DFT results

In5N2As3 (space group Imm2) by PET-OMat-S (machine-learned potential) -> E_f 0.0 eV/atom
Lu6WO12 (space group R-3) by DFT (PBEsol) -> V/N 13 Å^3/atom
ScTa2Ga4 (space group I4/mmm), on the lattice of ScV2Ga4 by hybrid DFT (HSE06) -> elastic tensor component C33 427.6 GPa, elastic tensor component C44 116.0 GPa, Poisson's ratio (Hill) 0.264, polycrystalline longitudinal elastic wave velocity vl 5.985 km/s, transverse wave speed cT in a polycrystalline solid 3.388 km/s, θD from elastic constants 451.8 K
Cd5S4Te (space group I-4) by Stillinger-Weber (force field) (remark: without LO-TO splitting) -> highest phonon wavenumber at q = 0 (without LO–TO splitting) 372 cm^-1
indium disilicate (space group C2/m) by AK13 -> computed lowest direct band-gap energy E_dir 4.353 eV
HfPdCu (space group I4mm), biaxial ε∥ = -1.5%, (110) plane by HISS -> computed band-gap energy 0.0 eV
Mg5Cd3 (space group Cmmm) by MACE-MPA-0 (machine-learned potential) (remark: without LO-TO splitting) -> highest phonon wavenumber at q = 0 (without LO–TO splitting) 217 cm^-1
B6As5Sb (space group Cm), (001) biaxial strain, ε∥ = +2%, ε⊥ = 0 by CHGNet 0.3.0 (machine-learned potential) -> strain energy 10.55 meV/atom, mean in-plane stress σ∥ (positive = tensile) 5.745 GPa